{"compound": "MgRh6In5", "space_group": "Cmmm", "method": "r2SCAN", "real part ε1 of the complex permittivity for 633 nm light": 0.21, "imaginary permittivity ε″ at 633 nm": 19}